DFT results

SnSTe, sheet, same cell size and shape as MoSTe by HSE (remark: doubtful: this k-mesh is coarse for a metal) -> vacuum work function 5.71 eV
MoSeTe, sheet by GGA-PBE (remark: doubtful) -> electron affinity (EA) 3.50 eV